First-principles data

We ran DFT (PBEsol) on LuCdSn [F-43m] and found that its density of states within about 0.2 eV of the Fermi level is 0.616 states/eV per atom, its mean Fermi velocity is 6.258 10⁵ m/s, its shear modulus (Hill average) is 8.80 GPa, its Young's modulus (Hill average) is 25.11 GPa, its elastic constant C11 is 69.19 GPa and its elastic constant C12 is 50.87 GPa.
We ran PET-OMat-S (machine-learned potential) on ordered InSb0.75P0.25 [#215] and found that its bulk modulus is 42 GPa.